InAs (F-43m) with 6.25% of the In atoms replaced by Cd (1.1×10²¹ cm⁻³), ordered doping with neutral centers, lattice parameters constrained to undoped r2SCAN+rVV10 values, excluding spin-orbit coupling by r2SCAN (remark: not checked against measurements) => E_VBM − EF of the pure host at equal hole concentration with a homogeneous compensating background charge 0.280 eV
GaN (P63mc) with Mg on 2.78% of the Ga sites (1.2×10²¹ cm⁻³), periodic array of neutral dopants, at the undoped r2SCAN lattice, no spin-orbit coupling by LAK on r2SCAN geometries (remark: not checked against measurements) => hole Fermi energy measured down from the top of the valence band 0.135 eV, height of the conduction-band minimum (CBM) above the Fermi energy 2.871 eV
2H-MoS2 (P63/mmc) with Ta on 12.5% of the Mo sites (2.3×10²¹ cm⁻³), bulk layered crystal, periodic array of neutral dopants, at the undoped r2SCAN+rVV10 lattice, no spin-orbit coupling by r2SCAN on r2SCAN+rVV10 geometries (remark: not checked against measurements) => E_VBM − EF of the pure host at equal hole concentration with a homogeneous compensating background charge 0.700 eV
InP (F-43m) with 6.25% of the P atoms replaced by Si (1.2×10²¹ cm⁻³), ordered doping with neutral centers, lattice parameters constrained to undoped r2SCAN+rVV10 values, excluding spin-orbit coupling by LAK on r2SCAN geometries (remark: not checked against measurements) => hole Fermi energy measured down from the top of the valence band 0.206 eV, height of the conduction-band minimum (CBM) above the Fermi energy 1.723 eV
Be-doped GaAs (F-43m, 8.1×10²⁰ cm⁻³, 3.7% of Ga sites substituted), neutral dopants in a periodic supercell, undoped r2SCAN lattice parameters, without SOC by TASK on r2SCAN geometries (remark: not checked against measurements) => E_VBM − EF (pristine host, rigid bands, equal hole concentration) 0.263 eV, density of states at the Fermi energy for a rigid-band model of the pristine host with equal hole density 4.9e+21 per eV per cm³
P63mc 4H-SiC with 2.08% Ga occupancy of the Si sublattice (1.0×10²¹ cm⁻³), periodic supercell, dopant charge state q = 0, h site next to 4 C, undoped r2SCAN cell parameters, site point group 3m, SOC not included by TASK on r2SCAN geometries (remark: not checked against measurements; another form is close in energy, and other methods may prefer it) => hole Fermi energy measured down from the top of the valence band 0.145 eV, height of the conduction-band minimum (CBM) above the Fermi energy 3.088 eV
Si3Ge (P-4m2) with a substitutional B concentration of 2.5×10²⁰/cm³ (2.08% of Ge lattice sites), ordered-alloy model without spin-orbit coupling, periodic arrangement of neutral dopant atoms, undoped bulk r2SCAN cell dimensions by LAK on r2SCAN geometries (remark: not checked against measurements) => hole Fermi energy measured down from the top of the valence band 0.140 eV, height of the conduction-band minimum (CBM) above the Fermi energy 1.067 eV
silicon (space group Fd-3m) with a substitutional indium concentration of 1.5×10²¹ atoms/cm³ (3.12 at.%), neutral dopants in a periodic supercell, undoped r2SCAN lattice parameters, without SOC by r2SCAN (remark: not checked against measurements) => E_VBM − EF of the pure host at equal hole concentration with a homogeneous compensating background charge 0.394 eV